{"compound": "alpha-quartz silicon(IV) oxide", "space_group": "No. 154", "system": "Ir interstitial (Ir_i), N↑ − N↓ equivalent to 0 μB at q = -1 and 1 μB at q = -2, higher-lying local minimum at q = -1", "method": "DD-r2SCAN", "(-/2-) charge transition level above the VBM [eV]": 7.70, "(-/2-) charge transition level below the CBM [eV]": 2.88}